DFT results

low-density a-InGaZnO4 (ρ = 5.53 g/cm³), Zn atom (bonded to 4 O; to 5 O without the defect; 3.41 Å from the defect) at interstitial H (charge -1; as a hydroxyl; nearest metals Zn at 2.4 Å, Ga at 2.4 Å, Ga at 2.5 Å, Ga at 2.6 Å and In at 2.7 Å) by HSE06 on r2SCAN geometries (remark: such values missed their lab check; a learned potential made the glass; metals trap two of the electrons, and in HSE06 such forms are almost never as stable as charge +1; includes a lasting rearrangement of the glass) -> quadrupole coupling C_Q of ⁶⁷Zn -19.2 MHz
amorphous HfO2 with 6.7 OH per nm², butyl(dimethylamino)dimethylsilane adsorbed, 1.19 nm² cell by transition-state theory on rev-vdW-DF2//r2SCAN+rVV10 (remark: not checked against measurements; crowded by its periodic images; one patch of a glass that a learned potential made) -> Arrhenius activation energy of molecular desorption (250 °C) 0.97 eV, log10 of the rate constant of molecular desorption in s⁻¹ (150 °C) 8.9, log10 of the rate constant of molecular desorption in s⁻¹ (250 °C) 11.1, log10 of the rate constant of molecular desorption in s⁻¹ (350 °C) 12.6
free-standing (110) slab of polar orthorhombic (Pca21) ZrO2 with 8 cation layers, polar axis along c, 3 H2O adsorbed on each surface per 37 Å² cell by r2SCAN+rVV10 (remark: not checked against measurements) -> mean bond length in cation layer 1 (counted from the surface, mean of both faces) 2.143 Å, mean bond length in cation layer 2 (counted from the surface, mean of both faces) 2.138 Å, mean bond length in cation layer 3 (counted from the surface, mean of both faces) 2.147 Å, mean bond length in cation layer 4 (counted from the surface, mean of both faces) 2.145 Å
tetragonal PbTiO3, titanium-site ruthenium by HSE06 -> distance from the Ru atom to its nearest neighbour, O (charge +1) 1.78 Å, displacement of the Ru atom from the lattice site (charge +1) 0.30 Å, distance from the Ru atom to its nearest neighbour, O (charge 0) 1.78 Å, displacement of the Ru atom from the lattice site (charge 0) 0.27 Å, distance from the Ru atom to its nearest neighbour, O (charge -1) 1.94 Å, displacement of the Ru atom from the lattice site (charge -1) 0.32 Å
CH2C(C)CH adsorbed on Ru(0001) precovered with 3.9 O per nm², 1.02 nm² cell by optB88-vdW//rev-vdW-DF2 (remark: the same calculation in rev-vdW-DF2 missed its lab check on clean surfaces) -> formation energy (against CH4(g) and H2(g)) 4.81 eV, change in adsorption energy from the clean surface (positive if weaker) 0.74 eV
O vacancy occupied by a single H atom in amorphous In-Ga-Zn-O (In:Ga:Zn = 2:3:1), charge state +1, H bonded to two Ga atoms (1.61 and 1.87 Å), closest O 2.37 Å away from H by r2SCAN (remark: a learned potential made the glass; this method's wavenumbers just missed their lab check) -> highest harmonic wavenumber of H 1780 cm-1, Bader charge of H -0.47 e
O3 adsorbed on α-cristobalite SiO2(101) with 2.4 OSiMe3 and 2.4 OH per nm², coverage 0.61 per nm², intact by rev-vdW-DF2//r2SCAN+rVV10 (remark: not checked against measurements; one of several forms of this termination; at best metastable, as a reacted form is lower in r2SCAN+rVV10) -> adsorption energy (negative if bound) -0.33 eV
bare Cu(111), reaction C2H5O* + H2O → EtOH + OH* at a full inhibitor layer of ethanol (bound by EtOH → C2H5O* + ½ H2; 4.7 per nm²), 1.48 nm² cell by RPBE//r2SCAN+rVV10 (remark: r2SCAN+rVV10 missed its lab check on layers' densities and losses) -> transition-state energy (relative to the separated reactants) 0.26 eV, reaction energy (from the separated reactants to the adsorbed products) 0.07 eV, reaction energy (from the separated reactants to the separated products) -0.20 eV, desorption energy of the gaseous product -0.27 eV
Mo(CO)6 adsorbed on a β-Si3N4(0001) surface terminated with 6.0 NH2 nm⁻² and 6.0 NH nm⁻², adsorbed as the whole molecule, 0.67 per square nanometre by CCSD(T)-corrected RPA+rSE//r2SCAN+rVV10 (remark: not checked against measurements) -> adsorption energy (negative if bound) -0.40 eV
MoO on Mo(111) by rev-vdW-DF2 -> net Bader charge on the adsorbate -0.62 e, work function change on adsorption (one adsorbate per 1.2 nm²) 0.29 eV, highest harmonic wavenumber of the adsorbate 613 cm-1
the gas-phase dissociation SnCl3Br → SnCl3 + Br by r2SCAN-D4//ωB97X-D3(BJ) (remark: not checked against measurements) -> bond dissociation energy at 0 K 2.97 eV
perovskite polymorph of CaHfO3, (001) layer biaxially strained by +1%, P21/m space group, pseudocubic a axis no longer than b by PBEsol on r2SCAN+rVV10 geometries (remark: not checked against measurements) -> mean Born effective charge of Ca along a 2.46 e, mean Born effective charge of Ca along b 2.37 e, mean Born effective charge of Ca along c 2.45 e, mean Born effective charge of Hf along a 5.61 e, mean Born effective charge of Hf along b 5.54 e, mean Born effective charge of Hf along c 5.66 e
4H-SiC (P63mc), Ge on C's site, 4H polytype, hexagonal (h) C site, charge +1, 1 unpaired electron by r2SCAN (remark: rough, as its electronic state depends on the k-points) -> displacement of Ge from the lattice site 0.04 Å
fluorinated rutile SnO2(110) (9.3 F/nm²), reaction Sn(hfac)2* + F* + Hhfac(g) → Sn(hfac)3* + HF(g) at a top Sn atom (originally bonded to 5 O and 1 F), surface unit cell of 1.29 nm² by HSE06-D3(BJ)//r2SCAN+rVV10 (remark: not checked against measurements; a state may be metastable; crowded by its periodic images; sensitive to the slab's thickness) -> reaction energy of the ligand's uptake 0.19 eV
sapphire (Al2O3), oxygen-site carbon neighboring aluminum-site silicon, charge -3, C1 symmetry, local vibrational mode: the highest of 2, shared by the defect's C and Si by PBEsol at r2SCAN's lattice (remark: its lab check passed, but had no case like this) -> harmonic wavenumber 1102 cm-1
gas-phase reaction InMe2(iPr) → InHMe2 + propene by transition-state theory on ωB97M-V//PBE0-D3(BJ) (remark: not checked against measurements) -> log10 of the high-pressure rate constant in s⁻¹ (200 °C) -4.8, log10 of the high-pressure rate constant in s⁻¹ (300 °C) -1.7, log10 of the high-pressure rate constant in s⁻¹ (400 °C) 0.4
TiF_ads → Ti_ads + F_ads on Al3Ti(110), Al-terminated by optB88-vdW//rev-vdW-DF2 (remark: this method puts whole depositions too far uphill) -> reaction energy (each species adsorbed separately) 0.81 eV
Si(111), with one H on each top Si atom, after adsorbing 1.7 H per nm², removal of one surface atom as SiH(g), 1.15 nm² cell by RPBE//r2SCAN+rVV10 (remark: not checked against measurements; a rebuilt layer, which a real surface needn't reach; an upper bound) -> removal energy (at the easiest site found, with any ligands taken from the surface) 6.11 eV
single Ir adatom at an A-type step on Ir(111) with Co in every other edge site by PBEsol (remark: the same calculation in r2SCAN+rVV10 missed its lab check on metal adatoms; the adatom is metastable, as it's lower once it enters or rearranges the surface; the added element's arrangement is assumed) -> adsorption energy at the step's foot, from the free atom (negative if bound) -7.719 eV
H_i in a-In-Zn-O (In:Zn = 1:5), 150-atom model no. 1 by r2SCAN (remark: a learned potential made the glass; not checked against measurements; the RPA puts such levels lower in energy; the trap may ionise in a larger cell) -> transition level below conduction band (+1/-1, between each charge's most stable site) -0.89 eV
zinc blende SiGe, interstitial oxygen atom, an ordered alloy, charge 0, atom: Ge with 4 Si at 2.35 to 2.41 Å and 1 O at 2.88 Å, 2.9 Å from the defect by r2SCAN ΔSCF (remark: such values missed their lab check; one k-point can split like atoms by about 0.3 eV; it made Ge-O's shifts about four times too small) -> core-level Ge 2p binding-energy shift (relative to the perfect crystal) -0.21 eV
non-crystalline In–Ga–Zn oxide with [In]:[Ga]:[Zn] = 1:1:2, O atom (of a hydroxyl; neighbours Zn at 1.92 Å (which has 4 O), Zn at 2.01 Å (4 O), In at 2.45 Å (6 O); H at 0.988 Å; 0.99 Å from the defect) at interstitial H (charge +1; as a hydroxyl; nearest metals Zn at 2.3 Å, Zn at 2.5 Å, Ga at 2.5 Å, In at 2.9 Å and Ga at 3.0 Å) by r2SCAN with half a core hole (remark: such values missed their lab check; a learned potential made the glass) -> shift of the onset of the O K-edge absorption (relative to the same atom without the defect) 2.13 eV, shift of the centroid of the O K-edge absorption (relative to the same atom without the defect) 1.19 eV
gas-phase reaction Si(nBu)F3 → SiHF3 + C4H8, C4H8: 1-butene by transition-state theory on ωB97M(2)//PBE0-D3(BJ) (remark: not checked against measurements) -> log10 of the high-pressure rate constant in s⁻¹ (200 °C) -24.0, log10 of the high-pressure rate constant in s⁻¹ (300 °C) -17.5, log10 of the high-pressure rate constant in s⁻¹ (400 °C) -12.9
an isolated pair of neutral Br and Hf atoms, lowest electronic state found, relative to the separate atoms by scalar-relativistic PBE0 (remark: not checked against measurements; lacks spin-orbit coupling, which matters here) -> interaction energy (1.1 Å apart) 130.3 eV, interaction energy (1.2 Å apart) 85.32 eV, interaction energy (1.3 Å apart) 56.04 eV, interaction energy (1.4 Å apart) 36.01 eV, interaction energy (1.5 Å apart) 22.47 eV, interaction energy (1.6 Å apart) 13.28 eV
planar-constrained hexagonal h-ZnO doped with In on 4.17% of cation sites and charge-balanced by 2.08% cation vacancies, stress-free, Zn45In2O48 SQS supercell, one configuration by HSE06 on r2SCAN+rVV10 geometries (remark: this method missed its lab check) -> calculated band gap (counting any defect levels) 2.51 eV
amorphous In-Ga-Zn oxide (In:Ga:Zn = 2:1:2), Ga atom (neighbours O at 1.86, 1.87 and 1.87 Å; nearest metal In at 3.04 Å; 1.59 Å from the defect) with the most spin in its sphere at an O vacancy (charge +1; the missing O was bonded to 2 Ga and 1 Zn; nearest metals Ga at 1.6 Å, Zn at 2.2 Å, Ga at 2.7 Å, Zn at 2.9 Å and Ga at 3.4 Å) by r2SCAN (remark: not checked against measurements; a learned potential made the glass; this method's Ga and In couplings were 30 to 70% too small in two measured radicals; the isotropic part lacks core polarization; this form is never the stable one in HSE06) -> isotropic ⁶⁹Ga hyperfine coupling 2319 MHz, principal ⁶⁹Ga hyperfine value (smallest in size) 2246 MHz, principal ⁶⁹Ga hyperfine value (middle in size) 2247 MHz, principal ⁶⁹Ga hyperfine value (largest in size) 2466 MHz
CH2CHCHCO on Rh(111) by optB88-vdW//rev-vdW-DF2 (remark: the same calculation in rev-vdW-DF2 missed its lab check) -> adsorption energy (negative if bound) -2.87 eV, formation energy (against CH4(g), H2O(g) and H2(g)) 3.44 eV
2H-AlN, aluminum-site ruthenium, charge state +1, free-carrier scattering neglected, defect concentration 1 × 10²⁰ cm⁻³, directionally averaged by HSE06 (partly with r2SCAN force constants) + T-matrix and Boltzmann transport (remark: the same calculation in r2SCAN missed its lab check on dopants that give free carriers; the defect's scattering is probably a little low; from a small supercell, whose images affect the defect strongly) -> lattice thermal conductivity at 200 K 179 W/(m K), lattice thermal conductivity at 400 K 105 W/(m K), lattice thermal conductivity at 600 K 76.0 W/(m K)
reaction WBr5* + Zn* → WBr4* + ZnBr* on the W(110) surface by r2SCAN+rVV10//rev-vdW-DF2 (remark: the same calculation in rev-vdW-DF2 missed its lab check; only an estimate, as no saddle converged) -> activation barrier from the separately adsorbed reactants 0.33 eV
the reaction AlCl2F* → AlCl2* + F* on Al/Ir-terminated IrAl(110) by RPBE//rev-vdW-DF2 (remark: the saddle is mainly another motion than the bond's breaking) -> activation barrier from the adsorbed reactant 1.03 eV, energy of the transition state relative to the gas-phase reactant -0.29 eV
oxygen-deficient, yttrium-doped ZrO2 in the polar Pca21 structure (compensating vacancies on 1.56% of O sites, dopants on 6.25% of cation sites and filling adjacent cation layers one by one along the c axis), uniform switching with interconversion of polar and spacer layers, Zr30Y2O63 supercell, no external stress by PBEsol (remark: not checked against measurements) -> switching barrier 29.9 meV per formula unit, energy of the reversed state relative to the start, with the dopants left in place 14.6 meV per formula unit, spontaneous polarization (half the charge switched along c) 46.3 μC/cm²
LuNiSi2 (No. 63), r²SCAN geometry, a < c < b setting by LAK + Boltzmann transport with a constant mean free path (remark: the same calculation in r2SCAN missed its lab check) -> apparent carrier density from the size of the mean Hall coefficient at 295 K 3.57 ×10²² cm⁻³, Hall mobility at 295 K per nm of mean free path 1.23 cm²/(V s)